Simulation summary

formula  symmetry  functional  result
ScPt2Sn2  P21/m  DFT (r2SCAN)  magnetic moment per atom 0.00 μB per atom
Pd2PtCu  P4/nmm  DFT (r2SCAN)  ΔH_f -0.07 eV per atom
SrCu2SnSe4  Ama2  r²SCAN+rVV10  ΔH_f -0.83 eV per atom
Rb2K4O3  Cmcm  DFT (r2SCAN)  V/N 22.9 Å3/atom